Calculated properties

At the ωB97M-V//ωB97X-D3(BJ) level, the gas-phase DEA reaction Ta(CF3)Cl4 + e⁻ → Ta(CF3)Cl3⁻ + Cl (remark: not checked against measurements) shows a thermochemical threshold at 0 K of 1.30 eV. According to r²SCAN-D4//ωB97X-D3(BJ), dissociative electron capture by gaseous MoSF to give MoS + F⁻ (remark: not checked against measurements) has a thermochemical threshold at 0 K of 2.38 eV. According to PBE0-D3(BJ)//ωB97X-D3(BJ), the gas-phase dissociative electron attachment e⁻ + TeH(iPr) → Te(iPr)⁻ + H (remark: not checked against measurements) has a thermochemical threshold at 0 K of 0.95 eV. At the B2GP-PLYP-D3(BJ)//ωB97X-D3(BJ) level, the gas-phase ion-pair formation e⁻ + Te(SiMe3)Cl → TeCl⁻ + SiMe3⁺ + e⁻ (remark: not checked against measurements) shows a thermochemical threshold at 0 K of 6.79 eV. At the ωB97M-V//ωB97X-D3(BJ) level, the gas-phase dissociative ionization e⁻ + SnMe2Et → SnMeEt⁺ + CH3 + 2 e⁻ (remark: not checked against measurements) shows a thermochemical threshold at 0 K of 9.18 eV. According to B2GP-PLYP-D3(BJ)//ωB97X-D3(BJ), the gas-phase dissociative electron attachment e⁻ + CuF(NH2) → CuF + NH2⁻ (remark: not checked against measurements; the double hybrid and the other functionals disagree) has a thermochemical threshold at 0 K of 1.18 eV. At the CCSD(T)//ωB97X-D3(BJ) level, the gas-phase dissociative electron attachment e⁻ + NHCl → NH + Cl⁻ (remark: not checked against measurements) shows a thermochemical threshold at 0 K of -0.95 eV. According to ωB97M-V//ωB97X-D3(BJ), the gas-phase dissociative electron attachment e⁻ + InH(OiPr) → In(OiPr) + H⁻ (remark: not checked against measurements) has a thermochemical threshold at 0 K of 0.14 eV. According to r²SCAN-D4//ωB97X-D3(BJ), the gas-phase dissociative ionization e⁻ + MgClBr → MgCl⁺ + Br + 2 e⁻ (remark: not checked against measurements) has a thermochemical threshold at 0 K of 11.88 eV. At the PBE0-D3(BJ)//ωB97X-D3(BJ) level, the gas-phase EI fragmentation pathway FeOF + e⁻ → FeO + F⁺ + 2e⁻ (remark: not checked against measurements; a ground state's spin is unsure) shows a thermochemical threshold at 0 K of 22.33 eV. At the ωB97M-V//ωB97X-D3(BJ) level, dissociative electron capture by gaseous ZrClI to give ZrI + Cl⁻ (remark: not checked against measurements; a ground state's spin is unsure) shows a thermochemical threshold at 0 K of 1.75 eV. At the CCSD(T)//ωB97X-D3(BJ) level, the gas-phase dissociative electron attachment e⁻ + GaMe(vinyl) → Ga(vinyl)⁻ + CH3 (remark: not checked against measurements) shows a thermochemical threshold at 0 K of 1.29 eV.